Calculations on decohesion at a (0001) layer of interstitial hydrogen atoms in cobalt metal in P6_3/mmc (H areal density 4.78 nm⁻², i.e. 1 per 4 in-plane primitive cells, uncharged cell, interlayer spacing 1.98 Å at the cut) with DFT-PBEsol yield a rigid separation energy (at a rigid opening of 0.25 Å) of 0.407 J/m², a rigid separation energy (at a rigid opening of 0.45 Å) of 1.046 J/m², a rigid separation energy (at a rigid opening of 0.52 Å) of 1.288 J/m², a rigid separation energy (at a rigid opening of 0.65 Å) of 1.735 J/m², a rigid separation energy (at a rigid opening of 0.9 Å) of 2.521 J/m² and a rigid separation energy (at a rigid opening of 1.4 Å) of 3.627 J/m².
Calculations on Li_{Ti} in pentatitanium trisilicide in P6_3/mcm (lowest-energy inequivalent site) with optB86b-vdW on r²SCAN geometries (remark: not checked against measurements) yield a solution energy (against bulk Li and bulk Ti) of 1.46 eV.
With transition-state theory with Eckart tunneling on r²SCAN-D4//ωB97X-D3(BJ), we obtain for the homogeneous gas-phase silylation step PtCl2(CO)2 + SiH4 → Pt(SiH3)Cl(CO)2 + HCl (remark: not checked against measurements) a log10 of the rate constant in cm³ molecule⁻¹ s⁻¹ (100 °C, high-pressure limit) of -27.3, a log10 of the rate constant in cm³ molecule⁻¹ s⁻¹ (200 °C, high-pressure limit) of -24.3, a log10 of the rate constant in cm³ molecule⁻¹ s⁻¹ (300 °C, high-pressure limit) of -22.3 and a log10 of the rate constant in cm³ molecule⁻¹ s⁻¹ (400 °C, high-pressure limit) of -20.8.
With rev-vdW-DF2, we obtain for the reaction Mo(CH2CHCH2)Cp(CO)2* → Mo(cyclo[CCHCHCHCH])(CH2CHCH2)(CO)2* + H* on Mo(110) precovered with 11.4 H per nm² (1.75 nm² cell) (remark: this method missed its lab check on clean surfaces' barriers) an energy of the transition state relative to the gas-phase reactant of -1.60 eV and an energy of the transition state less that on the clean surface, both relative to the gas of 2.62 eV.
With PBEsol on r²SCAN geometries, we obtain for the model's only W atom bonded to seven W and two O in the electrode in a stack of monoclinic HfO2(010) between W(110) electrodes with 5.6 more O per nm² (remark: atoms' shifts narrowly missed their lab check; one small model of the interface) an initial-state W 4f binding-energy shift (relative to the mean line inside the electrode) of 0.40 eV.
With PBEsol on r²SCAN geometries, we obtain for Ru_{B} in titanium diboride in P6/mmm (chemical potentials bounded by the elemental phases or spontaneous vacancy formation, competing compounds not considered) (remark: not checked against measurements; may not be converged with the cell's size) a solution energy (Ti-rich, Ru from bulk Ru) of 5.87 eV and a solution energy (B-rich, Ru from bulk Ru) of 7.57 eV.
Calculations on an O atom (bonded to Mo, and to Si of the surface) of intact adsorbed MoO2Cl2 on Si(100)-(2×1), with one F on each dimer atom (coverage 0.85 per nm²) with r²SCAN+rVV10 (remark: a bond of the surface opens) yield a bond length O-Mo of 1.96 Å, a bond length O-Si (to the surface) of 1.68 Å and a height above the adsorbate-free surface's top heavy atom of -1.0 Å.
Calculations on Hf on C's site in 3C-SiC in F-43m (charge +2, Hf relaxed off the site, like an interstitial beside a vacancy, no free-carrier scattering, 1e20 defects/cm³) with PBEsol (partly with r²SCAN force constants) + T-matrix and Boltzmann transport (remark: the same calculation in r2SCAN missed its lab check on dopants that give free carriers; from a small supercell, whose images affect the defect strongly) yield a mean phonon-defect scattering rate from the mass change alone (2 THz) of 4.4 ns⁻¹, a mean phonon-defect scattering rate from the mass change alone (3 THz) of 63 ns⁻¹, a mean phonon-defect scattering rate from the mass change alone (4 THz) of 750 ns⁻¹, a mean phonon-defect scattering rate from the mass change alone (6 THz) of 120 ns⁻¹, a mean phonon-defect scattering rate from the mass change alone (8 THz) of 66 ns⁻¹ and a mean phonon-defect scattering rate from the mass change alone (12 THz) of 94 ns⁻¹.